Calculated properties

Crystal	Symmetry	Case	Functional	Result
SnSi5	P3m1	neutral H interstitial, 36-atom cell	r2SCAN	DOS within ~0.4 eV of EF 0.173 states/eV per atom
Ni5CuGe2	No. 55	neutral Cu vacancy, 32-atom simulation cell	r2SCAN	DOS within ~0.4 eV of EF 0.493 states/eV per atom
Sr4CuNi3Ge2Si2	No. 42	-	PBEsol	DOS within ~0.4 eV of EF 0.673 states/eV per atom
Ca3Au8Si3	No. 2	neutral Au vacancy (site 2 of 4), 28-atom simulation cell	vdW-DF-C09	DOS within ~0.4 eV of EF 0.381 states/eV per atom
LaOs2B2	Fddd	C substituting for B, 1 in 12	r2SCAN+D3(BJ)+SOC	DOS within ~0.4 eV of EF 0.379 states/eV per atom
rock-salt InP	Fm-3m	Ir substituting for In, 6.25% Ir	optB88-vdW	DOS within ~0.4 eV of EF 0.462 states/eV per atom
Zr2Ti4MoN7	No. 2	-	r2SCAN+D3(BJ)	DOS within ~0.4 eV of EF 0.427 states/eV per atom
La6As3TeSe2	No. 2	neutral As vacancy (site 2 of 2), 36-atom simulation cell	r2SCAN	DOS within ~0.4 eV of EF 0.476 states/eV per atom
YPdZn4	No. 216	-	OFR2	DOS within ~0.4 eV of EF 0.536 states/eV per atom
RuCo2Ni3Al6	Pmm2	neutral Ru-on-Co antisite (next to 8 Al, 3 Co and 3 Ni), 24-atom cell	HSE06	DOS within ~0.4 eV of EF 0.232 states/eV per atom; DOS spin polarization near EF 14.37 %
Sc9Al3O2	No. 164	-	r2SCAN	DOS within ~0.4 eV of EF 0.849 states/eV per atom; G_Hill 54.29 GPa; Hill-averaged Young's modulus 136.0 GPa; c11 174.3 GPa; c12 53.28 GPa; c13 47.45 GPa
LaAl3Si	No. 107	neutral antisite Al on the Si sublattice, 25-atom simulation cell	PBEsol	DOS within ~0.4 eV of EF 0.457 states/eV per atom
La9In3O2	P-3m1	-	r2SCAN	DOS within ~0.4 eV of EF 0.878 states/eV per atom
La26As13Te12Br	R3	-	r2SCAN	DOS within ~0.4 eV of EF 0.505 states/eV per atom
NbW2MoS8	No. 44	Sb incorporated on the W sublattice, 1/4 substitution	HISS	DOS within ~0.4 eV of EF 0.237 states/eV per atom
V3C2	No. 63	Ti incorporated on the vanadium sublattice (4-fold site), 1/18 substitution	r2SCAN+rVV10	DOS within ~0.4 eV of EF 0.458 states/eV per atom
TaMo2ReSe8	No. 25	Nb incorporated on the Mo sublattice (site 2 of 2), 1/4 substitution	vdW-DF-C09	DOS within ~0.4 eV of EF 0.351 states/eV per atom; total spin magnetic moment of the cell 0.000 μ_B; highest spin moment of any atom 0.000 μ_B
Zr5TaSb2	No. 15	P incorporated on the Sb sublattice, 1/8 substitution	r2SCAN	DOS within ~0.4 eV of EF 0.781 states/eV per atom
TaV2W3	No. 123	-	PBEsol	DOS within ~0.4 eV of EF 0.800 states/eV per atom
Pt2Cu	P-1	neutral Pt vacancy (site 2 of 4), 36-atom cell	r2SCAN+SOC	DOS within ~0.4 eV of EF 0.796 states/eV per atom
L12 TaCo3	No. 221	Sb incorporated on the Ta sublattice, 12.5% Sb doping	AM05	DOS within ~0.4 eV of EF 1.201 states/eV per atom
SnGe5Si8	No. 160	-	GFN1-xTB (tight binding)	DOS within ~0.4 eV of EF 0.101 states/eV per atom
Ti2HfNb2C5	No. 160	W incorporated on the Nb sublattice (site 2 of 2), 1/8 substitution	r2SCAN+SOC	DOS within ~0.4 eV of EF 0.265 states/eV per atom
Hf8Al3GaN4	No. 166	-	r2SCAN	DOS within ~0.4 eV of EF 0.322 states/eV per atom; mixing energy relative to Hf2GaN and Hf2AlN in the R-3m structure 3.685 meV/atom